r²SCAN-D4//PBE0-D3(BJ) predicts that the gas-phase reaction AsF3 → AsF2 + F has a bond dissociation enthalpy at 298 K of 484.2 kJ/mol.